Calculated properties

formula  space group  theory  remark  result
AgCl6Rb2Sc  Fm-3m, No. 225  HSE06  -  calculated smallest valence-to-conduction band separation at the same k-point 4.82 eV
Fe9Mn2Pt3Ti10  P4/mmm, No. 123  r2SCAN  -  mean atomic volume 13.4 Å³ per atom
Nd2SnS5  Pbam  HSE06  4f levels left out  calculated energy gap 0.62 eV
Ga2Yb  P63/mmc, No. 194  PBEsol  -  PBEsol band gap excluding f states (at the Hubbard-I valence) 0.0 eV
ErNi4Sc  F-43m, No. 216  PBE  -  mean atomic volume 14.4 Å³ per atom
BiITe  Pnma, No. 62  vdW-DF3-opt2  -  mean atomic volume 36.5 Å³ per atom
AuBa2O6Ta  I4/mmm, No. 139  r2SCAN  -  mass per unit volume 8.37 g cm⁻³; decomposition energy ΔE_d (compound minus competing phases) 91 meV atom⁻¹; cohesive energy 5.72 eV per atom
C6GdRh  R-3m, No. 166  r2SCAN  -  maximum local magnetic moment 7.02 μB; saturation magnetization 0.00 T; absolute spin polarisation at the Fermi level 0.0 %; magnetic energy difference ΔE = E_other − E_FM (lowest-energy other order) -13 meV per magnetic atom
La2Au3Al5  Ibam  PBEsol  -  mass per unit volume 8.21 g cm⁻³; density of states at the Fermi energy 0.46 per eV per atom
Mn4NI5  P31m  r2SCAN+U+rVV10  -  total magnetic moment per atom 0.00 μB/atom
FHg  I4/mmm, No. 139  r2SCAN+rVV10  -  bulk modulus 56 GPa
CrBeB  P-62m  PBE  -  mean atomic volume 8.0 Å³ per atom